DFT results

Formula  Space group  Case  Theory  Result
Mg3Ti2H  Cmcm  -  DFT-r2SCAN  net magnetization 0.0 Bohr magnetons per atom
Ba2PbB6O12  R-3  -  DFT-HSE06  calculated bandgap energy 5.4 eV
protactinium iron germanide (PaFeGe)  F-43m  -  DFT-r2SCAN  enthalpy of formation -0.2 eV/atom
scandium nitride (Sc2N)  R-3m  (10-17)-oriented surface  DFT-r2SCAN  workfunction 3.0 eV
radium tin oxide (Ra2SnO4)  I4/mmm  -  the study of doping limits (r²SCAN, against HSE06's band edges)  EF − EV at the p-type doping limit 0.82 eV; depth of the n-type pinning level below the bottom of the conduction band -0.26 eV
Ba2NiPd2PtTl2In2  Pm  -  DFT-r2SCAN  net magnetization 0.0 Bohr magnetons per atom
strontium magnesium oxide (SrMgO2)  P6_3/mmc  -  DFT-HSE06  mean atomic volume 13 Å³/atom
Ba3V2O8  R-3m  neutral O vacancy, O-rich  DFT-r2SCAN  energy of formation 5.5 eV
TiV2O7  Pa-3  -  DFT-r2SCAN  mean atomic volume 16 Å³/atom
lithium magnesium zirconium oxide (Li2Mg3ZrO6)  C2/m  -  an optimally tuned hybrid (PBE-based, with a spin-orbit correction)  calculated Eg,dir − Eg,fund (OT hybrid functional) 0.06 eV
Rb-La-Y-Pt compound RbLaYPt6  P-3m1  -  DFT-r2SCAN  calculated bandgap energy 0.0 eV
BaGe4O9 (barium tetragermanate)  C2  -  DFT-r2SCAN  bulk modulus B 126 GPa
magnesium aluminum nitride (MgAl2N2)  R-3m  -  DFT-r2SCAN  shear elastic modulus 96 GPa; E 238 GPa
Co2PdTe6  P-31m  (0001) surface, no spin  r²SCAN+rVV10  γ_surf 0.3 J m⁻²
AgCuMgSiTe4  I-4  -  r²SCAN+rVV10  enthalpy of formation -0.3 eV/atom
KSc2Hf3B8O2  R-3m  -  DFT-r2SCAN  net magnetization 0.0 Bohr magnetons per atom